{"compound": "antiferrodistortive TiSrO3", "system": "Tc replacing Ti, charge -1, spin 1, about C2h symmetry, nucleus: Ti with 6 O at 1.92 to 1.99 Å, 3.9 Å from the atom with the most spin, mean of 2 alike", "method": "PBEsol on HSE06 geometries", "remark": "hardly checked against measurements for such a metal; some of the distortion may be the host's own", "isotropic ⁴⁷Ti hyperfine coupling a [MHz]": 1.64, "axial ⁴⁷Ti hyperfine coupling b (A∥ = a + 2b) [MHz]": -0.27}